Rb3PaTe4 in Cmmm
functional: r²SCAN+rVV10
effective mass of electrons: 7.90 m0

LiZn2InS4 in I-42m
functional: r2SCAN
effective mass of electrons: 0.27 m0

CaSe4Y2 in Pnma
functional: r²SCAN+rVV10
effective mass of electrons: 0.47 m0

NdO3Ti in Pnma
functional: r²SCAN+U
effective mass of electrons: 2.40 m0

CuMgP in Pnma
functional: r2SCAN
effective mass of electrons: 0.35 m0

calcium hexafluoroplumbate(IV) in Fm-3m
functional: r2SCAN
effective mass of electrons: 1.10 m0

AlH6KRb2 in Fm-3m
functional: r2SCAN
effective mass of electrons: 0.41 m0

Cl6CsTlW in P312
functional: r²SCAN+U+rVV10
effective mass of electrons: 12.00 m0